PBEsol predicts that Ir substituting for Ni in BaNiO3 (space group P63mc) (1 in 6) has an a-axis length of 5.603 Å, a cell parameter along the c axis of 4.855 Å, a ⟨d_NN⟩ (dopant site, 6-fold coordination) of 1.983 Å and a relative change in mean atomic volume of 1.878 %.
r2SCAN predicts that Na_Ca in C15 CaPd2 (space group Fd-3m) (12.5% Na) has an a-axis length of 7.661 Å, a ⟨d_NN⟩ (dopant site, 16-fold coordination) of 3.197 Å and a relative change in mean atomic volume of -0.734 %.
r2SCAN predicts that Au_Fe in WFe4Zn (space group F-43m) (1 in 16) has an a-axis length of 6.773 Å, a ⟨d_NN⟩ (dopant site, 6-fold coordination) of 2.495 Å and a relative change in mean atomic volume of 3.671 %.
r2SCAN gives P substituting for Ge (next to 4 Si) in SnSiGe2 (space group P-4m2) (1 in 16) an a-axis length of 4.131 Å, a cell parameter along the c axis of 11.53 Å, a ⟨d_NN⟩ (dopant site, 4-fold coordination) of 2.377 Å and a relative change in mean atomic volume of -0.823 %.
HSE06 predicts that Cs2YbCl4 (space group I4/mmm) has an a-axis length of 5.463 Å, a cell parameter along the c axis of 17.42 Å, a mass density of 3.708 g/cm3, an avg. NN distance r_NN of 2.945 Å and a smallest interatomic separation of 2.732 Å.
r2SCAN gives Mn substituting for Ta in Hf2TaAu (space group P4/mmm) (1 in 8) an a-axis length of 3.356 Å and a cell parameter along the c axis of 6.856 Å.
r2SCAN predicts that Sb_V in A15 V3Ir (1 in 24) has an a-axis length of 4.781 Å, a ⟨d_NN⟩ (dopant site, 14-fold coordination) of 2.832 Å and a relative change in mean atomic volume of 1.558 %.
r2SCAN predicts that Ge substituting for Ga in Hf2GaC (space group R3m) (1 in 7) has an a-axis length of 3.268 Å, a cell parameter along the c axis of 21.00 Å, a ⟨d_NN⟩ (dopant site, 13-fold coordination) of 3.170 Å and a relative change in mean atomic volume of -0.422 %.
r2SCAN gives Cd_Cu in CuF3 (space group P6_322) (1 in 6) (remark: doubtful) an a-axis length of 4.777 Å, a cell parameter along the c axis of 4.505 Å, a ⟨d_NN⟩ (dopant site, 6-fold coordination) of 2.103 Å and a relative change in mean atomic volume of 4.912 %.
r2SCAN gives As_Al in 413 MAX phase Ti4AlN3 (25% As) an a-axis length of 3.003 Å, a cell parameter along the c axis of 22.97 Å, a ⟨d_NN⟩ (dopant site, 12-fold coordination) of 2.791 Å and a relative change in mean atomic volume of -0.370 %.
r2SCAN gives F_O in NaBa2O6I (space group I4/mmm) (1 in 18) an a-axis length of 5.932 Å, a cell parameter along the c axis of 8.413 Å, an average distance from the dopant atom to the nearest neighboring atom of 2.105 Å and a relative change in mean atomic volume of 2.239 %.
r2SCAN gives Ni substituting for Cu in LiCuIn2S4 (space group I-4) (1 in 4) an a-axis length of 5.622 Å, a cell parameter along the c axis of 11.10 Å, a ⟨d_NN⟩ (dopant site, 4-fold coordination) of 2.285 Å and a relative change in mean atomic volume of 0.033 %.